Calculated properties

compound, symmetry, case, method, remark, result
"single zirconium adatom at an A-type step, with its square microfacet, on Hf(0001)", -, -, RPBE, the same calculation in r2SCAN+rVV10 missed its lab check on barriers; the slab's magnetism may be an artefact, "barrier to adatom hopping along the ascending step edge, on the lower terrace side 0.606 eV; barrier for adatom descent by rolling over the step edge, from the upper-edge site 1.561 eV; Eex for descent of the step (from the upper edge) 0.669 eV"
clean TiO2(110) (rutile), -, "etch step CHF3(g) → CHF2 (on 1 O and 1 Ti) + F (on 1 Ti) (CHF3 breaking its C-F bond), 1.15 nm² cell", HSE06-D3(BJ)//r2SCAN+rVV10, not checked against measurements; sensitive to the slab's thickness, adsorption energy before reaction (negative if bound) -0.51 eV; reaction energy referenced to the separated reactants -1.68 eV
beta-Ga2O3, C2/m, "Ca_Ga-V_Ga, on the Ga site with 4 O neighbours at a mean 1.84 Å and the Ga site with 6 O neighbours at a mean 2.00 Å, net spin 2 μB at charge +2 and 1 μB at charge +1, in a metastable form at charge +2 and +1", HSE06 hybrid DFT, one charge is never the lowest (negative U); the same atoms are lower as another defect; may be a broken-symmetry spin state; such energies were too low in their lab check, vertical photoluminescence energy for electron capture at charge +2 2.64 eV
bare α-Al2O3(1-102), -, "recoil ejection of O from the surface, kick along the outward normal to the O atom, which has 4 O-Al bonds to the surface and lies 0.92 Å below the highest atom, 1.22 nm² cell at 0 K", r2SCAN meta-GGA, -, average O-Al bond length to the surface before the kick 1.93 Å; Bader charge on the kicked O atom before the kick -1.67 e; average Bader charge on the bonded Al neighbours prior to recoil 2.50 e
baddeleyite-type HfO2, -, "point defect Lu_Hf, charge 0, spin 1/2, about C1 symmetry, nucleus: O with 2 Hf at 2.01 to 2.03 Å and 1 Lu at 2.24 Å, 2.85 Å from the atom with the most spin", DD-PBE0 on HSE06 geometries, "a lower, rearranged state exists", isotropic part of the ¹⁷O hyperfine tensor -2.70 MHz; anisotropic part b of the ¹⁷O hyperfine interaction (A∥ = a_iso + 2b) -4.62 MHz; CQ(¹⁷O) 1.14 MHz; ∫(ρ↑ − ρ↓) dV over the atom's Voronoi cell 0.025 electrons
an extra O atom in amorphous TiSi, -, "mean over cells, no tunneling", r2SCAN + harmonic transition-state theory, "not checked against measurements; a site's energy may be too low, if the glass itself settled; a most stable site has a host atom moved to another place, and a lower one may have been missed; for H in metallic glasses such barriers are mostly above the measured ones; a learned potential made the glass; may be off by several orders of magnitude", "log10 diffusivity (m²/s, 25 °C) -41.4; log10 diffusivity (m²/s, 100 °C) -34.4"
quartz (SiO2), P3221, "C_Si-Ge_Si, net spin 0 μB at charge 0 and 1 μB at charge -1", DD-r2SCAN, one charge is never the lowest (negative U); such values missed their lab check, energy released on relaxing charge state 0 from the equilibrium geometry of charge state -1 to its own 2.92 eV
bilayer of GaSe-type Ga2SSe (S-Ga-Ga-Se from the bottom) on PtSe2 in AbC AccA stacking, -, "sites lettered from the bottom, anions in capitals, strained to a common lattice", HSE06 on r2SCAN+rVV10 geometries, not checked against measurements, computed bandgap 1.95 eV